DFT results

Calculations on Al3GaSb2As2 [Amm2, No. 38] with r2SCAN+D3(BJ) yield a direction-averaged hole mass mh (harmonic mean) of 0.184 mₑ.
With optB88-vdW, we obtain for Pt substituting for Ni in B20 NiSi [P213] (1 in 16) a DOS within ~0.4 eV of EF of 0.366 states/eV per atom.
Calculations on the (11-20) surface of Al3PAsSb [P3m1] (8.2 Å film) with rSCAN (remark: doubtful: it includes the strain energy of another functional's geometry) yield a surface energy of 0.70 J m-2.
Calculations on a (11-20) slab of SnPb4S5 [R-3m, No. 166] (6.3 Å film) with PET-OMat-S (machine-learned potential) yield a surface energy of 0.48 J m-2.